Computed values

EtSH adsorbed on fluorinated anatase TiO2(101), with 5.2 terminal F and 5.2 bridging F per nm², adsorbed as the whole molecule, 0.86 per square nanometre | r2SCAN+rVV10 (remark: the gap nearly closes, so it's sensitive to the cell and method) | nearest nonbonded approach of adsorbate H to surface Ti 3.53 Å
SiHMe3 adsorbed on TiN(111), with a full layer of O in the places of the next N, adsorbed as the whole molecule, 1.08 per square nanometre | r2SCAN+rVV10 (remark: an idealized termination) | nearest nonbonded approach of adsorbate H to surface Ti 3.47 Å